First-principles data

r2SCAN+U run on monoclinic VMgBi₂O₆ in P2₁/c, No. 14 finished: ⟨q_Bader⟩(Bi) = 1.96 e, ⟨q_Bader⟩(Mg) = 1.76 e, ⟨q_Bader⟩(V) = 2.19 e, ⟨q_Bader⟩(O) = -1.31 e
r2SCAN+U run on NaMn2H2Si3BO11 in P-1 finished: ⟨q_Bader⟩(Na) = 0.90 e, ⟨q_Bader⟩(Mn) = 1.58 e, ⟨q_Bader⟩(H) = 0.60 e, ⟨q_Bader⟩(Si) = 3.33 e, ⟨q_Bader⟩(B) = 2.45 e, ⟨q_Bader⟩(O) = -1.61 e
r2SCAN run on HfTiRh2Bi2 in Pm finished: ⟨q_Bader⟩(Hf) = 1.66 e, ⟨q_Bader⟩(Ti) = 1.43 e, ⟨q_Bader⟩(Rh) = -1.34 e, ⟨q_Bader⟩(Bi) = -0.21 e
r2SCAN+rVV10 run on monoclinic AcNaRb₂Br₆ in P2₁/c, No. 14 finished: ⟨q_Bader⟩(Rb) = 0.86 e, ⟨q_Bader⟩(Na) = 0.88 e, ⟨q_Bader⟩(Ac) = 2.15 e, ⟨q_Bader⟩(Br) = -0.79 e
r2SCAN run on orthorhombic Au₄YCa in Amm2, No. 38 finished: ⟨q_Bader⟩(Ca) = 1.41 e, ⟨q_Bader⟩(Y) = 1.83 e, ⟨q_Bader⟩(Au) = -0.81 e
r2SCAN run on cubic CuRhRuTa in F4̄3m, No. 216 finished: ⟨q_Bader⟩(Ta) = 1.45 e, ⟨q_Bader⟩(Ru) = -0.68 e, ⟨q_Bader⟩(Rh) = -0.81 e, ⟨q_Bader⟩(Cu) = 0.04 e
r2SCAN run on orthorhombic ordered Zr₀.₅Ti₀.₅ in Pmc2₁, No. 26 finished: ⟨q_Bader⟩(Zr) = -0.08 e, ⟨q_Bader⟩(Ti) = 0.08 e
r2SCAN run on orthorhombic Ni₈GeSi₂ in Immm, No. 71 finished: ⟨q_Bader⟩(Ni) = -0.15 e, ⟨q_Bader⟩(Ge) = 0.17 e, ⟨q_Bader⟩(Si) = 0.50 e
r2SCAN run on tetragonal AlIr₅Sc₂B₂ in P4/mbm, No. 127 finished: ⟨q_Bader⟩(Sc) = 1.67 e, ⟨q_Bader⟩(Ir) = -1.14 e, ⟨q_Bader⟩(Al) = 2.18 e, ⟨q_Bader⟩(B) = 0.08 e
r2SCAN run on MnAgAu6 in Amm2 finished: ⟨q_Bader⟩(Mn) = 1.05 e, ⟨q_Bader⟩(Ag) = 0.17 e, ⟨q_Bader⟩(Au) = -0.20 e
r2SCAN+rVV10 run on monoclinic C₁₄H₄O₆ in P2₁/c, No. 14 finished: ⟨q_Bader⟩(C) = 0.46 e, ⟨q_Bader⟩(H) = 0.15 e, ⟨q_Bader⟩(O) = -1.17 e
r2SCAN run on orthorhombic Rh₃Sm₂Ge₅ in Ibam, No. 72 finished: ⟨q_Bader⟩(Sm) = 1.60 e, ⟨q_Bader⟩(Rh) = -0.84 e, ⟨q_Bader⟩(Ge) = -0.14 e